First-principles data

HSE06 on r²SCAN geometries predicts that a Ga atom (neighbours O at 1.84, 1.85, 1.90 and 1.91 Å; nearest metal Ga at 3.07 Å; 3.9 Å from the defect) at an O vacancy holding one H (charge 0; as H on metal; the missing O was bonded to 1 In and 2 Ga; nearest metals Ga at 1.8 Å, Ga at 2.2 Å, In at 2.2 Å, Ga at 2.9 Å and Ga at 3.3 Å) in amorphous In-Ga oxide (In:Ga = 1:5) (remark: a learned potential made the glass; it may ionize in a larger cell; this form is never the stable one in HSE06) has a local s spin magnetization inside the PAW sphere of 0.007 electrons, a p-electron spin moment of the atom within its PAW sphere of 0.009 electrons and a d-projected spin population within the atomic PAW sphere of 0.008 electrons.
LDA on r²SCAN+rVV10 geometries predicts that a shorted capacitor of tetragonal (P42/nmc) Hf0.5Zr0.5O2 (100) between O-ended RuO2(100) electrodes (8 cation planes thick, ordered alloy, clamped to the polar phase's lattice, pseudocubic indices, fourfold axis in the plane along the polar phase's long axis, rutile RuO2 strained to fit the film, abrupt single-domain model) (remark: not checked against measurements; an electrode reconstructed) has a strength of the electric field in the film perpendicular to its plane of 0.3 MV/cm.
r²SCAN on HSE06 geometries predicts that a vanadium atom occupying a silicon lattice site in β-Si3N4 (charge -2, spin 3/2, about Cs symmetry, nucleus: N with 2 Si at 1.66 Å and 1 V at 2.00 Å, 2.0 Å from the atom with the most spin) (remark: in a test radical the isotropic part was over 25% off the all-electron value) has an a_iso(¹⁴N) of -2.56 MHz and a dipolar hyperfine coupling T of ¹⁴N (A∥ = A_iso + 2T) of -0.03 MHz.
r²SCAN+rVV10 gives free-standing wz-ZnO(0001) (bulk space group P6_3mc, thickness of 6 cation layers) ((2×2) cell, Cl⁻(ads) on the + face, H⁺(ads) on the − face, 1 of each per 36 Å²) (remark: not checked against measurements) an eff. coordination no., cation layer 1 from the positive-polarization side of 3.5, an eff. coordination no., cation layer 2 from the positive-polarization side of 3.8, an eff. coordination no., cation layer 3 from the positive-polarization side of 3.8, an eff. coordination no., cation layer 4 from the positive-polarization side of 3.8, an eff. coordination no., cation layer 5 from the positive-polarization side of 3.8 and an eff. coordination no., cation layer 6 from the positive-polarization side of 3.7.
rev-vdW-DF2 predicts that solid Ba(thd)2(thf)4 (2 formula units per primitive cell of the C2/c molecular crystal) has a ρ of 1.282 g/cm^3 and a unique-axis lattice constant of 9.512 Å.
r2SCAN meta-GGA predicts that Hf0.5Zr0.5O2 (polar orthorhombic, No. 29) doped with Al on 6.25% of cation sites and F on 3.12% of anion sites (at zero stress, one Hf15Zr15Al2O62F2 SQS realization, spatially uniform switching, roles of polar and spacer layers exchanged) (remark: not checked against measurements) has a total energy change on polarization reversal with the dopant configuration frozen of 24.2 meV per formula unit and a half of the polarisation reversal 2P_s along the c-axis of 41.7 μC/cm².
PW6B95-D3(BJ)//ωB97X-D3(BJ) predicts that the reactant complex of the gas-phase ligand exchange Ru(Me-amd)2(CO)2 + BCl3 → Ru(Me-amd)Cl(CO)2 + BCl2N(C(CH3)(NCH3))(CH3) (singlet; Me-amd: N,N'-dimethylacetamidinate) (remark: not checked against measurements) has a ΔH(298 K) relative to separated reactants of -112.6 kJ/mol.
ωB97M-V/SMD//B3LYP-D4 predicts that the Si–H cleavage reaction of Si(OH)3-H with NH2O⁻ in water (associative pathway, 3 additional explicit waters, etchant concentration 1 mol/L) (remark: this method missed its lab check) has a relative Gibbs energy of the pre-reactive complex (25 °C, separated reactants as zero) of -28.4 kJ/mol, a free energy of the Si–O bond-forming transition state TS1 relative to the isolated reactants at 25 °C of 10.6 kJ/mol, a Gibbs energy change from the separated reactants to the first intermediate (adduct) at 25 °C of -3.3 kJ/mol, a G_rel(TS2) at 25 °C (Si–H bond rupture, isolated reactants = 0) of 36.6 kJ/mol, a Gibbs energy of the 2nd intermediate with respect to the infinitely separated reactants at 25 °C (bond ruptured, new group attached to the centre) of 10.9 kJ/mol and a Gibbs free energy of the product complex relative to the separated reactants at 25 °C of -97.9 kJ/mol.